Simulation summary

Compound	Symmetry	Case	Functional	Remark	Result
amorphous Al2O3 on an amorphous InGaZn4O7 substrate	-	added O atom (bonded to 3 In at 2.06 to 2.17 Å; 2.5 Å into the amorphous InGaZn4O7 from the interface) at interstitial O (charge 0; 2.5 Å into the amorphous InGaZn4O7 from the interface) in a stack	HSE06 ΔSCF	atoms' shifts narrowly missed their lab check; one small model of the interface; includes a wider rearrangement of the stack; atoms move off their sites	core-level O 1s binding-energy shift (relative to the mean line inside the amorphous InGaZn4O7 without the defect) -0.58 eV
ordered Hf0.5Zr0.5O2	Pc, no. 7	gallium–tantalum complex (GaHf–TaHf), polar orthorhombic phase, Hf and Zr in alternate (001) planes, charge 0, atom: O with 1 Ga at 2.06 Å, 2 Zr at 2.17 to 2.36 Å and 1 Ta at 2.21 Å, 2.1 Å from the defect	HSE06 ΔSCF on r²SCAN geometries	such values missed their lab check	core-level O 1s binding-energy shift (relative to the same site in the perfect crystal) -0.17 eV; core-level O 1s binding-energy shift (relative to the mean over O's sites in the perfect crystal) 0.06 eV
amorphous In-Ga-O with In:Ga = 1:5	-	O atom (of a hydroxyl; neighbours Ga at 2.02 Å (which has 5 O), In at 2.11 Å (5 O); H at 0.979 Å; 0.98 Å from the defect) at interstitial H (charge -1; as a hydroxyl; nearest metals Ga at 2.4 Å, Ga at 2.5 Å, In at 2.6 Å, Ga at 3.0 Å and Ga at 3.1 Å)	HSE06 ΔSCF on r²SCAN geometries	a learned potential made the glass; metals trap two of the electrons, and in HSE06 such forms are almost never as stable as charge +1; without the cell's charged background, about 0.2 eV higher per unit of positive charge	core-level O 1s binding-energy shift (relative to its element's mean in the defect-free film) 0.49 eV
monoclinic ZrO2	-	chlorine–magnesium complex (ClO–MgZr), charge +3, on the O site with 3 Zr at 2.05 to 2.16 Å, atom: O with 1 Cl at 1.65 Å, 1 Mg at 2.18 Å and 2 Zr at 2.28 to 2.72 Å, 1.7 Å from the defect	PBEsol ΔSCF on r²SCAN geometries	such values missed their lab check; less sure, as charge may have moved towards the hole	core-level O 1s binding-energy shift (relative to the same site in the perfect crystal) 2.83 eV; core-level O 1s binding-energy shift (relative to the mean over O's sites in the perfect crystal) 2.60 eV
amorphous Ga2O3	-	O atom (of a hydroxyl; neighbours Ga at 1.90 Å (which has 5 O), Ga at 2.04 Å (6 O); H at 1.000 Å; 1.0 Å from the defect) at interstitial H (charge -1; as a hydroxyl; nearest metals Ga at 2.4 Å, Ga at 2.4 Å, Ga at 2.6 Å, Ga at 2.6 Å and Ga at 2.6 Å)	HSE06 ΔSCF on r²SCAN geometries	a learned potential made the glass; metals trap two of the electrons; includes a lasting rearrangement of the glass; without the cell's charged background, about 0.2 eV higher per unit of positive charge	core-level O 1s binding-energy shift (relative to its element's mean in the defect-free film) 0.25 eV
amorphous Al2O3 on an amorphous InGa3Zn2O8 substrate	-	O atom (bonded to 1 Al at 1.78 Å, 1 Ga at 1.87 Å and 1 In at 2.35 Å; bonded to the added Al; 3.9 Å into the amorphous InGa3Zn2O8 from the interface) at Al on Ga's site (charge 0; 2.1 Å into the amorphous InGa3Zn2O8 from the interface) in a stack	r²SCAN ΔSCF on HSE06 geometries	atoms' shifts narrowly missed their lab check; one small model of the interface	core-level O 1s binding-energy shift (relative to the same atom without the defect) -0.07 eV
amorphous ZrO2 on an amorphous Al2O3 substrate	-	O atom (bonded to 3 Zr at 2.02 to 2.21 Å; 2.3 Å from the defect's centre; 0.7 Å into the amorphous ZrO2 from the interface) at an O vacancy (charge 0; 1.8 Å into the amorphous ZrO2 from the interface) in a stack	r²SCAN ΔSCF on HSE06 geometries	atoms' shifts narrowly missed their lab check; one small model of the interface	core-level O 1s binding-energy shift (relative to the same atom without the defect) 0.09 eV
amorphous InGaZnO4 cooled from the melt at 3 K/ps	-	O atom (neighbours Zn at 1.92 Å (which has 4 O), In at 2.07 Å (4 O), In at 2.12 Å (6 O), Zn at 2.16 Å (3 O); 2.67 Å from the defect) at an O vacancy with one H 2.2 Å away (charge -1; as H on metal; the missing O was bonded to 1 In, 1 Ga and 2 Zn; the metals nearest to the vacant site are Ga at 1.7 Å, Zn at 1.8 Å, Zn at 2.3 Å, In at 2.4 Å and Zn at 2.9 Å)	LAK ΔSCF on r²SCAN geometries	not checked against measurements; a learned potential made the glass; metals trap two of the electrons, and in HSE06 such forms are almost never as stable as charge +1; without the cell's charged background, about 0.2 eV higher per unit of positive charge	core-level O 1s binding-energy shift (relative to its element's mean in the defect-free film) -0.10 eV
Hf0.5Zr0.5O2 (orthorhombic) between two W(001) contacts	-	O atom (bonded to 2 Zr at 2.13 to 2.31 Å and 2 Hf at 2.17 to 2.30 Å; 3.5 Å from the defect's centre; 4.1 Å into the orthorhombic Hf0.5Zr0.5O2 from the electrode's outer plane that the polarization points away from) at interstitial H (1.5 Å into the orthorhombic Hf0.5Zr0.5O2 from the electrode's outer plane that the polarization points away from) in a stack	LAK ΔSCF on r²SCAN geometries	atoms' shifts narrowly missed their lab check; one small model of the interface; the shift's zero is unsure by a few tenths of an eV	core-level O 1s binding-energy shift (relative to the mean line 3 to 5.5 Å from the metal in the orthorhombic Hf0.5Zr0.5O2 without the defect) -0.11 eV
amorphous In-Zn-O with In:Zn = 1:5	-	O atom (neighbours Zn at 1.90 Å (which has 4 O), Zn at 1.96 Å (4 O), Zn at 1.98 Å (3 O), Zn at 2.01 Å (4 O); H at 2.27 Å; 2.27 Å from the defect) at interstitial H (charge -1; as H on metal; nearest metals Zn at 1.6 Å, Zn at 1.7 Å, Zn at 2.4 Å, Zn at 2.5 Å and In at 3.1 Å)	r²SCAN ΔSCF	not checked against measurements; a learned potential made the glass; usually not the lowest form at this charge; without the cell's charged background, about 0.2 eV higher per unit of positive charge	core-level O 1s binding-energy shift (relative to its element's mean in the defect-free film) 0.12 eV
amorphous In-Zn oxide (In:Zn = 1:1)	-	O atom (neighbours Zn at 1.92 Å (which has 4 O), In at 2.10 Å (5 O), In at 2.25 Å (7 O)), defect-free, quenched sample 7	r²SCAN ΔSCF	not checked against measurements; a learned potential made the glass	core-level O 1s binding-energy shift (relative to its element's mean in the defect-free film) -0.30 eV
MIM structure with a monoclinic HfO2(010) dielectric, TiN(001) electrodes and 3.7 × 10¹⁴ cm⁻² of excess O	-	O atom (bonded to 3 Hf at 2.01 to 2.15 Å; 2.7 Å from the defect's centre; 4.3 Å into the monoclinic HfO2(010) from the electrode's outer plane) at N on O's site (2.1 Å into the monoclinic HfO2(010) from the electrode's outer plane) in a stack	PBEsol ΔSCF on r²SCAN geometries	atoms' shifts narrowly missed their lab check; one small model of the interface	core-level O 1s binding-energy shift (relative to the same atom without the defect) -0.16 eV; initial-state part of the O 1s shift (relative to the same atom without the defect) -0.08 eV; final-state (screening) part of the O 1s shift (relative to the same atom without the defect) -0.08 eV
Al2O3 (amorphous) contacted on both sides by TaN(001)	-	O atom (bonded to 3 Al at 1.81 to 1.99 Å and 1 Ta at 2.19 Å; 2.0 Å into the amorphous Al2O3 from the electrode's outer plane) in a stack	LAK ΔSCF on r²SCAN geometries	atoms' shifts narrowly missed their lab check; one small model of the interface; the stack has a lower, rebuilt form; the shift's zero is unsure by a few tenths of an eV	core-level O 1s binding-energy shift (relative to the mean line 3 to 5.5 Å from the metal in the amorphous Al2O3) -0.44 eV
amorphous In-Ga-Zn-O (In:Ga:Zn = 2:3:1)	-	O atom (of a hydroxyl; neighbours Ga at 1.91 Å (which has 4 O), In at 2.25 Å (5 O), Zn at 2.45 Å (5 O); H at 0.982 Å; 0.98 Å from the defect) at interstitial H (charge +1; as a hydroxyl; nearest metals Ga at 2.5 Å, In at 2.7 Å, In at 2.9 Å, Zn at 3.1 Å and Ga at 3.1 Å)	r²SCAN ΔSCF	a learned potential made the glass; without the cell's charged background, about 0.2 eV higher per unit of positive charge	core-level O 1s binding-energy shift (relative to its element's mean in the defect-free film) 0.95 eV
orthorhombic Hf0.5Zr0.5O2 capacitor with TiN(111) electrodes	-	added O atom (bonded to 6 Ti at 2.21 to 2.24 Å; 3.5 Å into the electrode from the electrode's outer plane that the polarization points towards) at O on N's site (3.5 Å into the electrode from the electrode's outer plane that the polarization points towards) in a stack	LAK ΔSCF on r²SCAN geometries	atoms' shifts narrowly missed their lab check; one small model of the interface; the stack's own moments are left out; the shift's zero is unsure by a few tenths of an eV; includes this model's interface dipole	core-level O 1s binding-energy shift (relative to the mean line 3 to 5.5 Å from the metal in the orthorhombic Hf0.5Zr0.5O2 without the defect) -0.21 eV
Cu2O	Pn-3m	Mg on Cu's site next to a vacancy of O, charge -1, atom: O with 1 Mg at 1.90 Å and 3 Cu at 1.90 to 2.23 Å, part of the defect	HSE06 ΔSCF on r²SCAN geometries	such values missed their lab check	core-level O 1s binding-energy shift (relative to the perfect crystal) -3.26 eV
amorphous In-Zn oxide (In:Zn = 1:3)	-	O atom (neighbours Zn at 1.91 Å (which has 4 O), Zn at 1.93 Å (4 O), In at 2.15 Å (4 O); 3.33 Å from the defect) at an O vacancy holding one H (charge -1; as H on metal; the missing O was bonded to 3 In and 1 Zn; nearest metals In at 1.6 Å, In at 2.0 Å, Zn at 2.3 Å, In at 2.7 Å and In at 3.6 Å)	HSE06 ΔSCF on r²SCAN geometries	not checked against measurements; a learned potential made the glass; it may ionize in a larger cell; metals trap two of the electrons, and in HSE06 such forms are almost never as stable as charge +1; without the cell's charged background, about 0.2 eV higher per unit of positive charge	core-level O 1s binding-energy shift (relative to its element's mean in the defect-free film) -1.48 eV
clean hexagonal La2O3(0001)	-	O atom (bonded to C, and to La of the surface; accepting an H bond from O) of intact adsorbed acetylacetone (enol), surface concentration Γ = 0.83 nm⁻²	HSE06 ΔSCF on r²SCAN+rVV10 geometries	not checked against measurements; at best metastable, as a reacted form is lower; a little less sure, as it converged slowly	core-level O 1s binding-energy shift (relative to O bonded to C in gaseous Hacac) -1.85 eV
bare (100)-oriented germanium surface with asymmetric dimers in a primitive (2×2) pattern	-	O atom (in MoO2; bonded to Mo) of the adsorbed product of the step MoO2Cl* → MoO2* + Cl* (earlier: MoO2Cl2 dissociates at its bond to Cl), surface concentration Γ = 0.78 nm⁻²	HSE06 ΔSCF on r²SCAN+rVV10 geometries	not checked against measurements; the product may have lower forms; less sure, as electrons probably drifted into a level that the hole pulls down	core-level O 1s binding-energy shift (relative to O bonded to Mo in gaseous MoO2Cl2) -3.76 eV
amorphous In-Ga oxide (In:Ga = 2:1)	-	O atom (neighbours Ga at 1.88 Å (which has 4 O), In at 2.18 Å (5 O), In at 2.19 Å (6 O), In at 2.22 Å (5 O); 3.11 Å from the defect) at interstitial H (charge -1; as H on metal; nearest metals In at 1.9 Å, In at 2.3 Å, Ga at 3.0 Å, Ga at 3.1 Å and In at 3.2 Å)	r²SCAN ΔSCF	not checked against measurements; a learned potential made the glass; usually not the lowest form at this charge; without the cell's charged background, about 0.2 eV higher per unit of positive charge	core-level O 1s binding-energy shift (relative to its element's mean in the defect-free film) 0.48 eV
nitrided SiO2 on the polar faces of 4H-SiC	-	O atom (bonded to 2 Si at 1.61 to 1.62 Å with an angle of 136°; 2.2 Å from the defect's centre; 2.2 Å into the amorphous SiO2 from the interface at the C face (000-1) of 4H-SiC) at an O vacancy (charge 0; 3.4 Å into the amorphous SiO2 from the interface at the C face (000-1) of 4H-SiC) in a stack	PBEsol ΔSCF on HSE06 geometries	atoms' shifts narrowly missed their lab check; one small model of the interface	core-level O 1s binding-energy shift (relative to the same atom without the defect) 0.02 eV; initial-state part of the O 1s shift (relative to the same atom without the defect) 0.25 eV; final-state (screening) part of the O 1s shift (relative to the same atom without the defect) -0.23 eV
amorphous HfO2 on monolayer WSe2	-	O atom (bonded to 2 Hf at 1.94 to 1.97 Å with an angle of 110°; 3.3 Å from the defect's centre; 1.3 Å into the amorphous HfO2 from the interface) at an O vacancy (charge 0; 4.2 Å into the amorphous HfO2 from the interface) in a stack	r²SCAN ΔSCF on HSE06+D3(BJ) geometries	atoms' shifts narrowly missed their lab check; one small model of the interface	core-level O 1s binding-energy shift (relative to the same atom without the defect) -0.13 eV
amorphous Hf0.5Zr0.5O2 on an amorphous SiO2 substrate	-	O atom (bonded to 2 Hf at 1.91 to 1.98 Å with an angle of 119°; 2.3 Å from the defect's centre; 0.2 Å into the amorphous SiO2 from the interface) at interstitial H (charge -1; 2.5 Å into the amorphous SiO2 from the interface) in a stack	PBEsol ΔSCF on HSE06 geometries	atoms' shifts narrowly missed their lab check; one small model of the interface; includes this model's interface dipole	core-level O 1s binding-energy shift (relative to the mean line inside the amorphous Hf0.5Zr0.5O2 without the defect) -1.03 eV; initial-state part of the O 1s shift (relative to the mean line inside the amorphous Hf0.5Zr0.5O2 without the defect) -1.23 eV; final-state (screening) part of the O 1s shift (relative to the mean line inside the amorphous Hf0.5Zr0.5O2 without the defect) 0.20 eV
amorphous In-Zn-O with In:Zn = 1:2	-	O atom (neighbours Zn at 1.97 Å (which has 4 O), Zn at 2.01 Å (4 O), In at 2.09 Å (5 O), In at 2.24 Å (5 O); 2.53 Å from the defect) at an O vacancy with one H 2.4 Å away (charge -1; as H on metal; the missing O was bonded to 2 In and 2 Zn; the metals nearest to the vacant site are In at 1.8 Å, Zn at 2.2 Å, In at 2.4 Å, Zn at 2.4 Å and Zn at 3.5 Å)	r²SCAN ΔSCF	not checked against measurements; a learned potential made the glass; it may ionize in a larger cell; metals trap two of the electrons, and in HSE06 such forms are almost never as stable as charge +1; without the cell's charged background, about 0.2 eV higher per unit of positive charge	core-level O 1s binding-energy shift (relative to its element's mean in the defect-free film) 0.29 eV
Al2O3 layer on the (0001) surface of GaN	-	O atom (bonded to 4 Ga at 1.97 to 2.14 Å; 0.2 Å from the defect's centre; 1.6 Å into the GaN from the interface at the Ga face (0001) of GaN) at an N vacancy (charge +3; 1.5 Å into the GaN from the interface at the Ga face (0001) of GaN) in a stack	PBEsol ΔSCF on HSE06 geometries	atoms' shifts narrowly missed their lab check; one small model of the interface; the glass has partly ordered; includes a wider rearrangement of the stack; atoms move off their sites; includes this model's interface dipole	core-level O 1s binding-energy shift (relative to the mean line inside the amorphous Al2O3 without the defect) 0.95 eV; initial-state part of the O 1s shift (relative to the mean line inside the amorphous Al2O3 without the defect) 2.33 eV; final-state (screening) part of the O 1s shift (relative to the mean line inside the amorphous Al2O3 without the defect) -1.38 eV
amorphous Ga-Zn-O with Ga:Zn = 2:1	-	O atom (neighbours Ga at 1.81 Å (which has 4 O), Ga at 1.81 Å (4 O); 2.63 Å from the defect) at an O vacancy with one H 3.4 Å away (charge +1; as H on metal; the missing O was bonded to 2 Ga and 1 Zn; the metals nearest to the vacant site are Ga at 1.7 Å, Ga at 2.0 Å, Zn at 2.1 Å, Ga at 3.3 Å and Zn at 3.4 Å)	r²SCAN ΔSCF	not checked against measurements; a learned potential made the glass; without the cell's charged background, about 0.2 eV higher per unit of positive charge	core-level O 1s binding-energy shift (relative to its element's mean in the defect-free film) -0.73 eV
SiO2/Si(001) stack	-	O atom (bonded to 2 Si at 1.60 to 1.63 Å with an angle of 158°; 3.5 Å from the defect's centre; 1.0 Å into the Si from the interface) at a Si dangling bond (backed by three Si, a model of the Pb1 centre) with added O (charge 0; spin moment 1 μB; 0.6 Å into the Si from the interface) in a stack	r²SCAN ΔSCF on HSE06 geometries	atoms' shifts narrowly missed their lab check; one small model of the interface; the mean of any spin-split line; the defect has rebonded away from its first site; includes this model's interface dipole	core-level O 1s binding-energy shift (relative to the mean line inside the amorphous SiO2 without the defect) -1.49 eV
amorphous HfO2 on an amorphous SiO2 substrate	-	O atom (bonded to 1 H at 1.01 Å, 1 Si at 1.65 Å and 1 Hf at 2.24 Å; bonded to the added H; 0.2 Å into the amorphous HfO2 from the interface) at interstitial H (charge +1; 0.1 Å into the amorphous SiO2 from the interface) in a stack	PBEsol ΔSCF on HSE06 geometries	atoms' shifts narrowly missed their lab check; one small model of the interface	core-level O 1s binding-energy shift (relative to the mean line inside the amorphous HfO2 without the defect) 2.47 eV; initial-state part of the O 1s shift (relative to the mean line inside the amorphous HfO2 without the defect) 1.24 eV; final-state (screening) part of the O 1s shift (relative to the mean line inside the amorphous HfO2 without the defect) 1.23 eV
amorphous In-Ga-Zn-O (In:Ga:Zn = 1:3:6)	-	O atom (neighbours Ga at 1.78 Å (which has 4 O), Zn at 1.89 Å (4 O), Zn at 1.94 Å (4 O); H at 2.30 Å; 2.3 Å from the defect) at interstitial H (charge -1; as H on metal; nearest metals Zn at 1.6 Å, Zn at 1.8 Å, Zn at 2.6 Å, Ga at 2.9 Å and Ga at 3.4 Å)	r²SCAN ΔSCF	not checked against measurements; a learned potential made the glass; usually not the lowest form at this charge; includes a lasting rearrangement of the glass; without the cell's charged background, about 0.2 eV higher per unit of positive charge	core-level O 1s binding-energy shift (relative to its element's mean in the defect-free film) -0.57 eV
amorphous In-Ga-Zn oxide (In:Ga:Zn = 2:1:1)	-	O atom (neighbours Ga at 1.85 Å (which has 4 O), Zn at 1.91 Å (4 O), In at 2.23 Å (5 O), In at 2.24 Å (6 O); 3.13 Å from the defect) at an O vacancy (charge +2; the missing O was bonded to 1 In and 2 Ga; nearest metals Ga at 1.7 Å, Ga at 2.2 Å, In at 2.3 Å, Zn at 3.1 Å and In at 3.3 Å)	LAK ΔSCF on r²SCAN geometries	not checked against measurements; a learned potential made the glass; includes a lasting rearrangement of the glass; without the cell's charged background, about 0.2 eV higher per unit of positive charge	core-level O 1s binding-energy shift (relative to its element's mean in the defect-free film) 0.87 eV
amorphous In-Ga-Zn-O (In:Ga:Zn = 1:1:4)	-	O atom (neighbours Ga at 1.82 Å (which has 4 O), Zn at 1.90 Å (3 O), Zn at 1.95 Å (4 O); 3.13 Å from the defect) at an O vacancy (charge 0; the missing O was bonded to 3 Zn; nearest metals Zn at 1.6 Å, Zn at 1.7 Å, Zn at 2.1 Å, Zn at 3.0 Å and Zn at 3.0 Å)	LAK ΔSCF on r²SCAN geometries	not checked against measurements; a learned potential made the glass	core-level O 1s binding-energy shift (relative to its element's mean in the defect-free film) -0.16 eV
(101)-oriented α-cristobalite SiO2 with a single-silanol surface concentration of 4.9 × 10¹⁴ cm⁻²	-	O atom (in CHCuO2; bonded to C and Cu; one of 2 alike) of the adsorbed product of the step O-Cu(hfac)* + HCOOH → O-Cu(O2CH)* + Hhfac (earlier: Cu(hfac)2 binds at O-H and loses hfac as Hhfac), surface concentration Γ = 0.61 nm⁻²	PBEsol ΔSCF on r²SCAN+rVV10 geometries	not checked against measurements; the product may have lower forms	core-level O 1s binding-energy shift (relative to O bonded to C in gaseous HCOOH) -1.07 eV